DFT results

Crystal; Symmetry; Functional; Remark; Energy of mixing from SnGeSe2 and PbGeSe2 in the Pmn21 structure [meV/atom]
SnPbGe2Se4; Pm; r²SCAN+rVV10; doubtful: the cell and its end members may not have kept one structure; -6.481